First-principles data

formula, case, theory, remark, initial-state O 1s binding-energy shift (relative to its element's mean in the defect-free film) [eV], initial-state O 1s binding-energy shift (relative to the same atom without the defect) [eV]
"amorphous mixed oxide of indium, gallium and zinc in the atomic proportions 2:1:3", "O atom (bonded to 1 In and 4 Zn; 3.70 Å from the defect) at interstitial H (charge +1; as a hydroxyl; nearest metals Zn at 2.4 Å, Zn at 2.5 Å, Zn at 2.6 Å, Ga at 2.9 Å and Zn at 3.2 Å)", DFT (r2SCAN), "not checked against measurements; a learned potential made the glass; includes a lasting rearrangement of the glass; without the cell's charged background, about 0.2 eV higher per unit of positive charge; with the core hole its sign may differ", 0.72, -0.04
amorphous oxide of Ga and Zn in the atomic ratio 1:2, "O atom (bonded to 2 Ga and 1 Zn; 3.41 Å from the defect) at interstitial H (charge +1; as a hydroxyl; nearest metals Zn at 2.4 Å, Ga at 2.4 Å, Zn at 2.5 Å, Zn at 2.7 Å and Ga at 2.9 Å)", DFT (r2SCAN), "not checked against measurements; a learned potential made the glass; without the cell's charged background, about 0.2 eV higher per unit of positive charge; with the core hole its sign may differ", 0.49, 0.07
"amorphous mixed oxide of indium, gallium and zinc in the atomic proportions 4:2:3", "O atom (bonded to 1 In and 2 Ga; to 2 In and 2 Ga without the defect; 3.05 Å from the defect) at an O vacancy (charge 0; the missing O was bonded to 2 In and 2 Zn; nearest metals Zn at 1.8 Å, In at 1.9 Å, Zn at 2.1 Å, In at 2.4 Å and Ga at 3.4 Å)", DFT (r2SCAN), not checked against measurements; a learned potential made the glass; with the core hole its sign may differ, -0.09, -0.20
amorphous In-Ga oxide (In:Ga = 1:1), "O atom (bonded to 1 In and 2 Ga; 3.10 Å from the defect) at an O vacancy (charge +2; the missing O was bonded to 1 In and 2 Ga; nearest metals Ga at 1.9 Å, Ga at 2.1 Å, In at 2.4 Å, In at 3.4 Å and In at 3.6 Å)", DFT (r2SCAN), "not checked against measurements; a learned potential made the glass; without the cell's charged background, about 0.2 eV higher per unit of positive charge; with the core hole its sign may differ", 0.50, 0.48
amorphous oxide of In and Zn in the atomic ratio 1:2, "O atom (bonded to 2 In and 1 Zn; to 2 In and 2 Zn without the defect; 1.82 Å from the defect) at interstitial H (charge +1; as a hydroxyl; nearest metals Zn at 2.3 Å, In at 2.5 Å, In at 2.6 Å, In at 2.8 Å and In at 2.9 Å)", DFT (r2SCAN), "not checked against measurements; a learned potential made the glass; without the cell's charged background, about 0.2 eV higher per unit of positive charge; with the core hole its sign may differ", -0.23, -0.02
amorphous Ga-Zn oxide (Ga:Zn = 1:1), "O atom (bonded to 1 Ga and 2 Zn; 3.13 Å from the defect) at interstitial H (charge -1; as a hydroxyl; nearest metals Ga at 2.3 Å, Zn at 2.4 Å, Zn at 2.6 Å, Zn at 2.7 Å and Zn at 2.9 Å)", DFT (r2SCAN), "not checked against measurements; a learned potential made the glass; metals trap two of the electrons; without the cell's charged background, about 0.2 eV higher per unit of positive charge; with the core hole its sign may differ", -0.26, 0.10
amorphous In-Ga-Zn oxide (In:Ga:Zn = 10:1:1), "O atom (bonded to 4 In; 3.15 Å from the defect) at an O vacancy (charge 0; the missing O was bonded to 4 In; nearest metals In at 1.4 Å, In at 2.1 Å, In at 2.2 Å, In at 2.5 Å and In at 3.8 Å)", DFT (r2SCAN), not checked against measurements; a learned potential made the glass; it may ionize in a larger cell; with the core hole its sign may differ, -0.10, -0.15
amorphous InGaZnO4 (cooled at 3 K/ps), "O atom (bonded to 2 In and 1 Ga; to 3 In and 1 Ga without the defect; 1.65 Å from the defect) at interstitial H (charge -1; as a hydroxyl; nearest metals Ga at 2.4 Å, Zn at 2.4 Å, In at 2.5 Å, In at 2.8 Å and Ga at 3.3 Å)", DFT (r2SCAN), "not checked against measurements; a learned potential made the glass; it may ionize in a larger cell; metals trap two of the electrons, and in HSE06 such forms are almost never as stable as charge +1; includes a lasting rearrangement of the glass; without the cell's charged background, about 0.2 eV higher per unit of positive charge; with the core hole its sign may differ", -0.19, -0.67
amorphous oxide of Ga and Zn in the atomic ratio 2:1, "O atom (bonded to 3 Ga; 3.32 Å from the defect) at an O vacancy (charge +2; the missing O was bonded to 2 Ga and 2 Zn; nearest metals Ga at 2.2 Å, Zn at 2.4 Å, Ga at 2.4 Å, Zn at 2.7 Å and Zn at 2.8 Å)", DFT (r2SCAN), "not checked against measurements; a learned potential made the glass; without the cell's charged background, about 0.2 eV higher per unit of positive charge; with the core hole its sign may differ", -0.01, -0.05
amorphous Ga2O3, "O atom (bonded to 3 Ga; 2.91 Å from the defect) at an O vacancy (charge +2; the missing O was bonded to 3 Ga; nearest metals Ga at 2.1 Å, Ga at 2.1 Å, Ga at 2.2 Å, Ga at 3.1 Å and Ga at 3.1 Å)", DFT (r2SCAN), "not checked against measurements; a learned potential made the glass; without the cell's charged background, about 0.2 eV higher per unit of positive charge; with the core hole its sign may differ", 0.32, 0.43
amorphous In-Ga oxide (In:Ga = 2:1), "O atom (of a hydroxyl; neighbours Ga at 2.09 Å (which has 6 O), In at 2.14 Å (4 O), In at 2.26 Å (6 O); H at 0.990 Å; 0.99 Å from the defect) at two interstitial H from a split H2 (charge 0; as one H on metal and a hydroxyl; the metals nearest to either H are In at 1.8 Å, Ga at 2.6 Å, In at 2.7 Å, In at 2.7 Å and In at 2.8 Å)", DFT (r2SCAN), not checked against measurements; a learned potential made the glass; with the core hole its sign may differ, 1.23, 1.35
amorphous In-Ga-Zn oxide (In:Ga:Zn = 1:2:1), "O atom (bonded to 1 In and 2 Ga; 2.86 Å from the defect) at interstitial H (charge -1; as H on metal; nearest metals Ga at 1.6 Å, Zn at 2.6 Å, Ga at 2.8 Å, Zn at 2.9 Å and In at 3.0 Å)", DFT (r2SCAN), "not checked against measurements; a learned potential made the glass; usually not the lowest form at this charge; includes a lasting rearrangement of the glass; without the cell's charged background, about 0.2 eV higher per unit of positive charge; with the core hole its sign may differ", -0.18, -0.10